Relaxed structures from a DFT study of an extra F atom in amorphous Ru37Ta37N26

They can include metastable forms, forms that only their symmetry keeps from distorting, and reference structures, such as a clean host or a free molecule. Many lattices were held, and may come from another functional. Learned potentials proposed many of the starting structures, and made any amorphous part.

A cell of the glass with one added F atom (1 F, 28 N, 40 Ru and 40 Ta atoms), relaxed in r2SCAN:
109
Lattice="11.3928 -0.431 -0.1906 -0.4366 11.1697 0.1315 -0.1935 0.1338 11.4215" pbc="T T T"
Ru 9.568 2.493 -0.084
Ru 6.89 1.912 0.122
N 9.274 4.548 0.064
Ru 1.589 7.84 0.091
Ta 2.685 2.272 0.217
N 9.846 10.422 0.287
Ta 10.696 8.388 0.583
Ru 4.185 8.789 0.56
Ta 11.201 0.995 0.95
N 7.383 9.343 0.94
N 1.252 9.822 0.85
Ru 0.471 3.786 1.627
Ru 6.178 4.538 1.566
N 10.089 6.661 1.593
Ru 5.676 10.72 1.586
Ru 4.891 1.975 1.715
Ru 8.128 7.454 1.688
Ru 2.978 10.941 1.667
Ru 3.447 4.171 1.849
Ru 5.628 6.893 2.027
Ta 9.172 4.717 2.053
Ta 8.239 1.492 2.213
Ru 3.026 6.915 2.156
Ta 8.915 10 2.23
Ta 0.608 6.19 2.359
N 10.853 9.189 2.604
N 10.213 0.666 2.831
Ru 2.073 1.901 2.779
Ta 1.554 8.994 2.896
Ru 4.236 9.024 3.092
N 7.134 10.871 3.18
N 8.954 3.119 3.325
Ru 6.757 3.147 3.553
Ta 9.787 7.591 3.689
Ta 6.747 8.826 3.742
Ta 0.565 0.067 3.796
Ta 10.941 2.491 3.875
Ta 4.633 5.51 3.947
Ru 7.399 6.042 3.882
Ta 5.81 0.583 3.953
Ru 1.915 4.332 3.99
Ru 4.145 2.763 4.121
N 0.431 7.504 4.102
Ru 3.2 -0.03 4.359
N 8.82 9.357 4.394
Ru 10.985 5.261 4.562
Ta 9.082 0.234 4.945
Ta 2.136 6.732 5.05
N 11.222 0.769 5.224
Ta 8.565 4.15 5.155
Ta 4.282 8.805 5.411
Ta 1.98 1.86 5.634
N 4.215 6.705 5.582
N 10.614 3.569 5.678
Ru 5.821 4.057 5.737
Ru 1.071 9.161 5.657
N 6.411 8.584 5.824
Ru 7.3 2.014 6.21
Ta 6.529 6.486 6.302
Ru 9.248 6.505 6.341
Ru 6.087 10.601 6.285
Ru 4.673 1.544 6.366
Ru 3.263 3.918 6.447
Ta 8.439 8.82 6.414
N 10.66 8.524 6.555
Ta 0.801 5.023 7.036
N 1.671 6.873 7.05
Ta 2.944 10.554 7.115
Ta -0.391 11.002 7.118
Ta 9.679 2.603 7.263
Ru 8.738 0.234 7.396
N 1.843 0.671 7.372
N 3.896 8.671 7.55
Ta 3.72 6.596 7.614
Ru 7.777 4.599 7.732
F -0.067 1.826 7.986
N 1.815 3.456 7.973
Ta 5.549 3.478 8.288
Ru 5.997 8.654 8.252
Ta 3.15 1.833 8.513
Ta 6.09 0.479 8.594
Ru 10.252 4.916 8.553
Ta -0.423 8.406 8.711
Ta 8.201 6.911 8.938
Ru 8.694 9.438 8.994
Ru 7.8 2.246 9.073
Ru 3.176 4.469 9.14
Ru 5.584 5.997 9.212
Ru 1.576 6.719 9.212
N -0.553 10.477 9.213
N 9.996 2.844 9.35
N 3.191 10.934 9.252
N 1.448 8.76 9.498
Ta 10.371 0.655 9.632
Ta 3.512 8.84 9.572
N 6.681 10.062 9.626
Ta 0.658 3.714 9.752
N 9.71 7.72 10.236
Ta 1.359 10.724 10.464
N 0.894 1.532 10.579
N 7.108 6.621 10.624
Ru 4.456 0.859 10.737
Ta 7.257 4.541 10.702
Ru 4.747 3.625 10.922
Ta 10.59 5.84 10.861
Ta 6.24 8.43 10.896
Ta 8.073 -0.055 10.992
Ta 3.962 6.244 11.235
Ru 1.677 5.26 11.395

A cell of the glass with one added F atom (1 F, 28 N, 40 Ru and 40 Ta atoms), relaxed in r2SCAN:
109
Lattice="11.3928 -0.431 -0.1906 -0.4366 11.1697 0.1315 -0.1935 0.1338 11.4215" pbc="T T T"
Ru 9.466 2.566 -0.085
N 9.243 4.607 0.06
F 0.721 10.051 0.108
Ru 1.637 7.564 0.204
N 9.774 10.369 0.288
Ta 2.544 1.964 0.378
Ta 10.692 8.271 0.6
Ru 4.089 8.766 0.641
Ta 11.141 0.956 0.886
N 7.337 9.324 0.955
Ru 6.127 4.424 1.515
Ru 0.438 3.81 1.587
Ru 5.68 10.721 1.59
Ru 5.044 2.03 1.69
N 10.023 6.662 1.709
Ru 8.112 7.476 1.711
N 1.546 0.58 1.783
Ru 3.436 4.107 1.834
Ta 8.185 1.558 2.002
Ru 5.626 6.881 2.021
Ta 9.14 4.697 2.074
Ru 3.007 11.021 2.1
Ta 8.914 10.009 2.188
Ta 0.572 6.215 2.302
Ru 3.018 6.842 2.299
N 10.912 9.178 2.531
N 10.201 0.661 2.842
N 7.613 -0.245 3.042
Ru 2.12 2.091 3.01
Ta 1.586 8.935 3.059
Ru 4.262 8.963 3.151
N 8.981 3.058 3.307
Ru 6.84 3.151 3.557
Ta 0.629 0.107 3.727
Ta 9.811 7.62 3.713
Ta 10.966 2.497 3.793
Ta 6.749 8.83 3.76
Ta 5.773 0.549 3.881
Ru 2.044 4.499 3.946
Ru 7.43 6.015 3.899
Ta 4.692 5.515 3.993
Ru 4.232 2.758 4.124
N 0.436 7.523 4.147
N 8.82 9.368 4.379
Ru 11.026 5.288 4.511
Ru 3.201 0.073 4.64
Ta 8.962 0.279 4.774
Ta 2.17 6.737 5.087
Ta 8.632 4.132 5.196
N 11.229 0.886 5.291
Ta 4.272 8.83 5.449
N 10.74 3.624 5.568
Ru 5.896 4.016 5.739
N 4.244 6.715 5.65
Ru 1.027 9.177 5.701
Ta 1.973 1.983 5.847
N 6.393 8.56 5.831
Ru 7.364 1.966 6.237
Ru 6.074 10.598 6.245
Ru 3.343 4.021 6.349
Ta 6.513 6.448 6.349
Ru 9.27 6.495 6.318
Ru 4.752 1.601 6.393
Ta 8.394 8.83 6.41
N 10.566 8.495 6.489
Ta 10.048 2.221 6.898
Ta 0.809 5.09 7.048
N 1.608 7.005 7.093
Ta -0.412 10.986 7.069
Ta 2.894 10.58 7.167
Ru 8.776 0.135 7.326
N 3.848 8.733 7.614
N 1.736 0.681 7.67
Ru 7.844 4.555 7.717
Ta 3.69 6.672 7.656
N 1.72 3.365 7.839
Ru 5.927 8.619 8.244
Ta 5.633 3.497 8.286
Ta 6.15 0.467 8.517
Ta 3.26 1.903 8.524
Ru 10.281 4.745 8.482
Ta -0.397 8.351 8.593
N 10.103 2.647 8.872
Ta 8.257 6.841 8.91
N 10.638 9.962 8.904
Ru 7.955 2.202 8.995
Ru 3.115 4.49 8.997
Ru 8.601 9.347 9.031
Ru 5.591 5.952 9.184
Ru 1.596 6.721 9.249
N 3.419 11.016 9.207
Ta 10.302 0.644 9.554
N 1.427 8.774 9.591
N 6.63 9.991 9.62
Ta 0.697 3.587 9.733
Ta 3.461 8.918 9.675
Ta 1.223 10.92 9.75
N 9.819 7.569 10.23
N 0.784 1.548 10.508
N 7.098 6.582 10.553
Ta 10.623 5.693 10.728
Ru 4.548 3.521 10.832
Ta 7.191 4.526 10.813
Ta 8.046 -0.114 10.944
Ta 6.236 8.374 10.911
Ru 4.227 0.523 10.97
Ru 6.568 1.921 11.245
Ta 4.032 6.194 11.246
Ru 1.822 5.131 11.348

A cell of the glass with one added F atom (1 F, 28 N, 40 Ru and 40 Ta atoms), relaxed in r2SCAN:
109
Lattice="11.2537 -0.0185 0.0531 -0.0198 11.4927 -0.0211 0.05 -0.0218 11.5057" pbc="T T T"
Ta 4.551 1.569 0.106
Ru 5.943 3.743 0.112
Ru 10.383 1.599 0.241
Ta 2.14 6.799 0.179
N 0.248 5.995 0.409
Ru 8.768 10.79 0.485
Ru 7.633 1.594 0.573
Ta 0.589 3.958 0.715
Ta 9.426 6.066 0.817
Ru 4.16 5.544 1.052
Ru 2.14 1.986 1.244
Ru 10.485 8.69 1.194
Ta 7.71 8.38 1.284
Ru 2.066 9.045 1.261
Ta 4.718 8.139 1.526
Ru 4.132 10.701 1.524
N 5.812 0.628 1.586
Ru 9.211 3.599 1.599
Ta 0.702 11.483 1.884
Ru 4.302 3.16 2.187
Ru 6.764 4.996 2.325
Ru 0.522 6.682 2.344
N 8.071 6.628 2.422
Ru 6.843 10.645 2.362
Ru 9.155 0.921 2.594
Ta 6.668 2.384 2.816
Ru 11.19 2.448 2.936
Ru 2.168 4.509 2.886
Ru 9.299 9.965 3.01
Ru 3.012 7.105 3.17
Ru 4.871 0.672 3.527
Ta 0.66 8.952 3.557
Ru 2.516 10.598 3.74
Ta 2.348 1.927 3.785
Ta 9.473 7.004 3.84
Ta 6.437 7.184 3.79
Ru 4.872 9.381 3.78
Ru 10.941 4.834 3.932
Ta 4.57 4.924 3.959
Ru 8.85 3.335 4.112
Ru 11.246 -0.027 4.478
Ru 7.429 9.445 4.68
N 7.074 2.387 4.9
Ta 8.286 0.674 5.044
N 3.731 0.885 5.185
Ru 9.996 9.204 5.315
Ta 1.928 4.536 5.36
N 5.596 6.147 5.364
Ru 0.726 7.117 5.434
Ta 3.165 8.264 5.421
Ta 7.157 4.641 5.522
Ta 10.802 2.401 5.669
N 1.611 2.551 5.729
Ta 5.2 2.469 5.803
N 3.927 4.057 5.866
Ta 4.98 10.818 6.042
Ru 8.251 7.208 6.144
N 6.946 10.999 6.081
N 2.558 6.397 6.226
Ru 1.135 9.752 6.225
Ta 2.065 0.656 6.341
Ta 10.242 5.346 6.333
Ru 5.664 8.068 6.311
N 9.162 1.552 6.657
Ru 10.146 11.322 6.923
Ta 4.399 5.775 7.002
N 8.312 5.337 7.109
N 6.399 3.554 7.198
Ta 8.045 9.736 7.258
N 5.076 1.065 7.409
N 10.583 3.592 7.444
Ta 8.53 3.231 7.646
Ta 10.556 8.205 7.693
F 1.605 4.728 7.878
Ru 3.627 9.151 7.981
Ta 1.763 6.92 8.07
N 8.369 7.895 8.232
N 2.139 0.838 8.289
N 10.751 6.21 8.292
N 9.97 10.097 8.623
Ta 0.81 10.713 8.672
Ta 5.991 8.267 8.815
Ta 5.818 2.302 8.851
Ta 3.967 -0.015 8.983
Ru 5.948 4.967 8.972
N 7.88 1.906 9.118
Ta 8.536 6.067 9.094
Ta 11.104 4.402 9.258
N 7.304 9.931 9.273
Ta 9.231 0.375 9.559
Ru 3.806 6.755 9.601
N 3.841 2.285 9.68
N 11.109 0.982 9.818
Ru 1.682 8.792 9.966
N 5.641 0.554 10.099
Ta 1.806 1.784 10.07
Ru 11.039 6.885 10.208
Ta 9.086 8.866 10.173
N 1.532 3.825 10.28
Ta 3.664 4.253 10.371
Ta 8.291 3.505 10.507
Ru 4.066 9.153 10.731
Ta 6.413 10.462 10.983
N 10.228 3.598 11.085
Ta 6.282 6.256 11.114
N 8.189 7.147 11.078
Ru 11.231 10.5 11.223
Ru 2.497 11.11 11.196
N 6.012 8.373 11.275

A cell of the glass with one added F atom (1 F, 28 N, 40 Ru and 40 Ta atoms), relaxed in r2SCAN:
109
Lattice="11.3825 -0.1614 0.2602 -0.1592 11.4603 0.1303 0.2565 0.1327 11.1428" pbc="T T T"
Ta 0.118 6.032 0.202
Ru 4.962 3.741 0.365
Ru 7.442 6.954 0.632
Ta 7.657 9.575 0.611
Ru 2.118 11.224 0.671
Ru 9.855 7.854 0.817
N 4.58 5.825 1.039
Ta 2.185 8.701 1.101
Ru 9.078 5.091 1.306
Ta 10.806 10.844 1.305
Ta 4.515 1.462 1.518
Ta 1.392 2.047 1.646
N 5.983 10.062 1.829
Ta 2.783 5.354 1.91
Ru 6.981 2.985 2.011
Ru 0.029 4.151 2.01
N 9.334 0.167 2.147
Ta 9.599 2.335 2.182
Ta 7.226 0.359 2.314
Ta 6.168 5.544 2.31
N 2.838 0.474 2.357
Ru 4.219 7.716 2.442
Ru 0.015 8.202 2.458
Ru 6.741 8.456 3.012
Ru 4.301 3.422 3.073
Ru 8.815 6.993 3.053
Ru 9.12 9.738 3.063
Ru 1.467 10.316 3.129
Ta 4.248 10.282 3.128
Ru 0.052 6.005 3.631
Ru 10.748 0.611 3.737
Ru 8.76 4.384 3.72
N 2.131 5.625 3.881
Ru 1.663 3.555 4.004
Ta 2.25 7.753 3.989
Ta 2.893 1.221 4.263
Ru 5.438 1.233 4.269
Ru 8.103 1.707 4.341
Ru 4.193 5.822 4.515
N 0.816 1.71 4.674
Ta 6.341 3.684 4.727
Ru 6.823 10.597 4.689
Ru 6.924 6.224 4.889
N 2.74 10.582 4.859
Ta 10.837 8.785 5.014
Ta 10.498 2.921 5.157
Ta 5.362 8.108 5.201
Ru 8.267 8.49 5.194
Ru 3.845 3.282 5.747
N 9.055 4.144 5.817
Ta 9.719 6.034 5.764
N 1.222 8.345 5.798
Ta 9.087 11.096 5.947
Ta 1.943 5.208 5.961
Ta 4.533 10.814 6.234
Ru 2.993 7.509 6.539
Ta 1.521 10.292 6.482
N 10.851 10.262 6.531
Ta 1.391 2.19 6.634
N 0.111 5.659 6.647
Ta 6.876 1.488 6.82
N 5.735 3.387 6.769
Ru 7.495 4.451 7.094
Ta 4.883 5.491 7.084
Ru 6.793 9.678 7.118
N 10.972 2.861 7.238
N 8.76 0.892 7.34
Ta 7.419 7.115 7.364
Ta 0.16 7.56 7.436
N 3.347 9.596 7.395
Ru 3.804 1.292 7.488
N 9.441 6.822 7.728
Ru 9.459 8.944 7.722
N 1.826 0.577 7.751
Ru 2.744 3.702 8.276
N 3.632 6.737 8.342
Ta 0.343 4.497 8.433
Ta 4.844 8.505 8.465
N 1.094 9.22 8.46
Ta 9.477 2.395 8.63
N 7.542 2.905 8.552
F 10.815 0.703 8.792
Ru 5.526 11.474 8.826
Ta 5.509 3.058 8.877
Ta 8.339 11.015 9.03
N 0.265 6.447 9.238
Ta 2.608 10.659 9.167
N 9.673 4.33 9.431
Ru 6.592 5.867 9.512
Ta 2.088 7.622 9.497
Ru 7.268 8.534 9.531
Ta 1.095 1.617 9.749
Ta 9.4 6.456 9.737
Ta 4.053 5.486 9.939
Ta 10.838 9.413 10.007
Ru 3.634 1.901 10.209
N 3.515 8.923 10.272
N 6.757 10.902 10.373
N 0.878 11.046 10.41
Ta 7.918 3.921 10.634
Ru 6.473 1.429 10.845
N 9.505 10.819 10.81
Ru 10.794 3.314 10.927
Ru 2.071 3.889 10.995
N 2.42 6.064 11.048
Ru 5.297 7.651 11.04
N 0.758 8.286 11.039
Ru 9 1.205 11.212
Ta 4.972 10.209 11.202

A cell of the glass after its guest was taken out (28 N, 40 Ru and 40 Ta atoms), relaxed in r2SCAN:
108
Lattice="11.3825 -0.1614 0.2602 -0.1592 11.4603 0.1303 0.2565 0.1327 11.1428" pbc="T T T"
Ta 0.13 6.049 0.244
Ru 4.987 3.733 0.375
Ru 7.432 6.948 0.648
Ta 7.672 9.57 0.602
Ru 2.136 11.213 0.667
Ru 9.849 7.817 0.828
N 4.57 5.782 1.016
Ta 2.188 8.692 1.095
Ru 9.078 5.102 1.342
Ta 10.829 10.888 1.281
Ta 4.533 1.46 1.542
Ta 1.446 2.043 1.641
N 5.988 10.063 1.829
Ta 2.774 5.357 1.917
Ta 9.461 2.351 2.048
Ru 0.005 4.085 2.021
N 9.345 0.197 2.105
Ru 6.913 3.014 2.127
Ta 7.241 0.344 2.295
Ta 6.122 5.579 2.33
N 2.844 0.462 2.369
Ru 4.217 7.752 2.471
Ru 0.009 8.224 2.459
Ru 6.728 8.477 3.021
Ru 9.121 9.761 3.047
Ru 4.236 3.417 3.078
Ru 8.806 7.03 3.07
Ru 1.452 10.321 3.121
Ta 4.228 10.287 3.16
Ru 0.008 6.009 3.591
Ru 10.736 0.656 3.671
Ru 8.753 4.389 3.726
N 2.108 5.629 3.882
Ru 1.633 3.555 4.015
Ta 2.225 7.737 3.995
Ru 5.446 1.25 4.222
Ta 2.874 1.212 4.29
Ru 8.1 1.72 4.35
Ru 4.189 5.816 4.518
N 0.792 1.713 4.672
Ta 6.317 3.69 4.744
Ru 6.829 10.623 4.681
Ru 6.917 6.238 4.898
N 2.736 10.575 4.861
Ta 10.841 8.781 5.019
Ta 10.466 2.914 5.13
Ta 5.344 8.113 5.213
Ru 8.249 8.514 5.197
Ru 3.837 3.257 5.753
N 9.044 4.144 5.834
Ta 9.714 6.036 5.758
N 1.225 8.355 5.802
Ta 9.103 11.108 5.914
Ta 1.941 5.195 5.961
Ta 4.542 10.858 6.276
Ru 2.987 7.497 6.542
Ta 1.525 10.309 6.499
N 10.847 10.258 6.536
Ta 1.358 2.177 6.643
N 0.104 5.646 6.647
Ta 6.905 1.487 6.847
N 5.702 3.361 6.784
Ru 7.457 4.45 7.085
Ta 4.875 5.487 7.096
Ru 6.785 9.687 7.107
N 10.968 2.841 7.245
N 8.854 0.875 7.357
Ta 7.411 7.112 7.37
Ta 0.163 7.545 7.431
N 3.365 9.593 7.384
Ru 3.721 1.27 7.543
N 9.431 6.822 7.729
Ru 9.468 8.935 7.703
N 1.685 0.574 7.817
Ru 2.747 3.72 8.269
N 3.645 6.732 8.348
Ta 0.357 4.506 8.426
N 1.111 9.199 8.448
N 7.518 2.894 8.512
Ta 4.839 8.504 8.463
Ta 9.453 2.427 8.586
Ru 5.706 0.062 8.74
Ta 5.506 3.034 8.885
Ta 8.305 10.987 9
N 0.265 6.457 9.248
Ta 2.602 10.641 9.173
N 9.652 4.368 9.434
Ru 6.604 5.845 9.53
Ta 2.09 7.599 9.491
Ru 7.245 8.515 9.527
Ta 9.39 6.457 9.74
Ta 1.118 1.606 9.764
Ta 4.064 5.474 9.954
Ta 10.855 9.368 10
Ru 3.674 1.907 10.277
N 3.515 8.912 10.268
N 6.767 10.91 10.403
N 0.877 11.016 10.407
Ta 7.951 3.88 10.705
N 9.524 10.718 10.74
Ru 9.485 1.248 10.78
Ru 6.593 1.425 10.929
Ru 10.838 3.437 10.917
Ru 2.066 3.888 10.999
N 0.764 8.29 11.044
N 2.422 6.052 11.051
Ru 5.296 7.639 11.057
Ta 4.976 10.197 11.218

A cell of the glass after its guest was taken out (28 N, 40 Ru and 40 Ta atoms), relaxed in r2SCAN:
108
Lattice="11.3825 -0.1614 0.2602 -0.1592 11.4603 0.1303 0.2565 0.1327 11.1428" pbc="T T T"
Ta 0.147 6.063 0.265
Ru 4.984 3.776 0.411
Ta 7.765 9.648 0.609
Ru 7.433 6.971 0.653
Ru 2.12 11.222 0.692
Ru 9.842 7.83 0.838
N 4.572 5.857 1.072
Ta 2.216 8.706 1.096
Ru 9.071 5.066 1.316
Ta 10.758 10.922 1.253
Ta 4.477 1.502 1.537
N 8.974 -0.012 1.681
Ta 1.365 2.039 1.657
N 6.023 10.004 1.805
Ta 2.76 5.363 1.931
Ru 6.924 3.002 2.134
Ta 9.518 2.115 2.15
Ta 7.08 0.363 2.293
Ru 11.349 3.941 2.277
Ta 6.162 5.567 2.341
N 2.829 0.48 2.386
Ru 4.229 7.707 2.443
Ru 0.034 8.216 2.464
Ru 6.743 8.455 3.003
Ru 9.167 9.741 3.043
Ru 4.249 3.436 3.101
Ru 8.826 7.009 3.072
Ru 1.462 10.323 3.146
Ta 4.235 10.303 3.14
Ru 0.025 6.006 3.62
Ru 8.783 4.361 3.7
Ru 10.793 0.574 3.812
N 2.116 5.663 3.903
Ru 1.655 3.602 3.997
Ta 2.262 7.771 4
Ta 2.866 1.205 4.308
Ru 5.422 1.3 4.305
Ru 8.107 1.678 4.31
Ru 4.195 5.822 4.534
N 0.822 1.782 4.644
Ru 6.783 10.617 4.668
Ta 6.34 3.697 4.751
Ru 6.94 6.232 4.901
N 2.771 10.559 4.852
Ta 10.859 8.781 5.027
Ta 10.475 2.907 5.128
Ta 5.366 8.1 5.2
Ru 8.259 8.527 5.186
Ru 3.836 3.264 5.771
N 9.034 4.136 5.814
Ta 9.716 6.021 5.765
N 1.237 8.353 5.812
Ta 9.099 11.084 5.914
Ta 1.957 5.202 5.989
Ta 4.551 10.84 6.273
Ta 1.541 10.319 6.499
N 10.855 10.264 6.541
N 0.112 5.645 6.648
Ru 2.998 7.506 6.556
Ta 1.366 2.173 6.652
Ta 6.881 1.483 6.842
N 5.705 3.383 6.789
Ru 7.469 4.448 7.096
Ta 4.888 5.495 7.109
Ru 6.787 9.682 7.101
N 10.972 2.846 7.232
N 8.834 0.881 7.333
Ta 7.419 7.118 7.376
Ta 0.177 7.54 7.438
N 3.361 9.605 7.399
Ru 3.72 1.269 7.554
N 9.439 6.801 7.731
Ru 9.478 8.906 7.689
N 1.678 0.573 7.834
Ru 2.736 3.725 8.275
N 3.658 6.739 8.355
Ta 9.44 2.449 8.546
N 7.501 2.893 8.516
Ta 0.349 4.51 8.455
Ta 4.85 8.515 8.463
N 1.12 9.197 8.453
Ru 5.703 0.066 8.749
Ta 5.486 3.042 8.882
Ta 8.277 10.985 8.965
Ta 2.592 10.643 9.188
N 0.275 6.458 9.265
N 9.651 4.366 9.44
Ru 6.604 5.848 9.539
Ta 2.108 7.601 9.507
Ru 7.268 8.508 9.537
Ta 1.108 1.605 9.771
Ta 9.391 6.475 9.753
Ta 4.066 5.468 9.959
Ta 10.871 9.341 9.994
Ru 3.654 1.921 10.285
N 3.53 8.928 10.269
N 0.878 11.011 10.436
N 6.793 10.978 10.439
N 9.584 10.742 10.576
Ru 9.521 1.262 10.725
Ta 7.931 3.888 10.697
Ru 6.558 1.483 10.899
Ru 10.807 3.422 10.953
Ru 2.045 3.888 11.012
Ru 5.29 7.653 11.03
N 2.426 6.042 11.051
N 0.782 8.292 11.068
Ta 5.01 10.214 11.218

A cell of the glass with one added F atom (1 F, 28 N, 40 Ru and 40 Ta atoms), relaxed in r2SCAN:
109
Lattice="11.3825 -0.1614 0.2602 -0.1592 11.4603 0.1303 0.2565 0.1327 11.1428" pbc="T T T"
N 0.491 8.101 0.247
Ta 0.061 6.09 0.326
Ru 5.1 3.834 0.45
Ru 9.78 8.177 0.609
Ta 7.656 9.751 0.57
Ru 7.697 6.725 0.653
Ru 2.183 11.284 0.709
N 4.583 5.876 1.015
Ta 2.291 8.709 1.135
Ru 8.889 4.703 1.356
Ta 4.467 1.534 1.535
Ta 10.847 10.726 1.523
Ta 1.383 2.128 1.651
N 5.969 9.978 1.819
N 8.779 11.306 1.772
Ta 2.721 5.364 1.928
Ta 9.613 1.915 2.183
Ru 6.928 2.967 2.184
Ta 7.043 0.353 2.312
Ru 11.26 3.958 2.311
Ru 4.212 7.595 2.297
Ru -0.007 8.131 2.337
N 2.84 0.445 2.43
Ta 6.136 5.54 2.398
Ru 6.729 8.348 2.943
Ru 8.969 6.926 3.001
Ru 9.103 9.628 3.037
Ta 4.269 10.29 3.018
Ru 4.277 3.459 3.119
Ru 1.375 10.399 3.081
Ru 0.091 6.014 3.671
Ru 8.759 4.306 3.756
Ru 10.833 0.481 3.891
Ru 1.682 3.601 3.941
N 2.155 5.684 3.9
Ta 2.384 8.015 4.076
Ta 2.851 1.251 4.262
Ru 5.454 1.294 4.309
Ru 8.134 1.656 4.29
Ru 4.18 5.848 4.524
N 0.834 1.813 4.653
Ru 6.833 10.534 4.672
Ta 6.335 3.691 4.788
Ru 7.004 6.154 4.9
N 3.759 9.451 4.872
Ta 10.92 8.802 4.989
Ta 10.516 2.908 5.125
Ta 5.321 8.111 5.116
Ru 8.258 8.414 5.142
Ru 3.807 3.249 5.81
Ta 9.785 5.963 5.793
N 9.098 4.091 5.896
N 1.244 8.422 5.872
Ta 8.954 11.095 5.853
N 2.734 0.229 6.045
Ta 1.886 5.244 5.989
Ta 4.553 10.895 6.125
N 10.768 10.442 6.464
Ta 1.414 2.071 6.661
Ru 2.808 7.256 6.696
Ta 6.743 1.495 6.831
N 5.672 3.432 6.84
Ta 1.192 10.312 6.775
N 11.421 5.434 7.014
Ru 7.511 4.377 7.11
Ta 4.873 5.48 7.13
N 8.663 0.925 7.192
N 11.034 2.771 7.245
Ru 6.756 9.549 7.188
Ta 7.458 7.039 7.371
Ta 0.166 7.539 7.506
Ru 9.55 8.985 7.549
F 3.408 9.571 7.637
Ru 3.629 1.264 7.745
N 9.475 6.892 7.737
N 1.607 0.698 8.164
Ru 2.784 3.753 8.288
N 3.747 6.827 8.443
Ta 9.52 2.264 8.526
N 7.528 2.831 8.542
Ta 0.363 4.448 8.463
N 1.056 9.27 8.591
Ta 5.136 8.371 8.791
Ta 5.477 3.078 8.927
Ta 8.103 11.031 8.935
Ru 5.432 11.483 8.872
N 10.379 0.427 9.173
N 0.241 6.465 9.326
N 9.662 4.199 9.399
Ta 2.548 10.7 9.389
Ru 6.645 5.799 9.522
Ta 2.093 7.564 9.535
Ru 7.9 8.384 9.639
Ta 9.496 6.258 9.743
Ta 10.669 9.913 9.787
Ta 0.714 1.453 9.965
Ta 4.047 5.433 9.992
N 3.464 8.929 10.274
Ru 3.557 2.102 10.362
N 6.669 11.026 10.43
Ta 7.878 3.699 10.587
N 0.859 10.907 10.652
Ru 9.397 0.843 10.903
Ru 6.473 1.473 10.907
Ru 10.721 3.359 11.002
Ru 1.888 3.983 10.977
N 2.377 6.063 11.068
Ru 5.709 7.611 11.165
Ta 4.972 10.134 11.199
